First-principles data

Within ωB97M-V/SMD//B3LYP-D4, the aqueous reaction with reactants HF and InCl2(AsH2)(H2O) and products AsH3 and InFCl2(H2O) (undissociated molecules at 1 mol/L in pure water, no explicit solvent) (remark: checked against only a few measurements; the continuum hydrates HF too weakly) is found to have a Gibbs energy of reaction at 25 °C of 14.4 kJ/mol and an electronic energy of reaction of 26.2 kJ/mol.